F-terminated Si(111) (one F per surface Si atom), etch step (*Si)SiF3 + Cl2(g) → *SiCl + SiClF3(g) (Cl2 breaking the last Si-Si back bond; once the site has reacted with 2 F2), A_cell = 1.15 nm²; r2SCAN+rVV10 (remark: an adsorbed atom starts beneath the surface; may include the relief of strain in an etched pit); zero-point correction to the reaction energy (from the separated reactants to the separated products) 0.02 eV